First-principles data

Ba₂NdCu₃O₆ (#123) by r2SCAN+U (remark: 4f levels left out) => energy above hull 0.0 meV/atom, density 6.47 g/cm³, net moment without 4f moments 0.00 μB per formula unit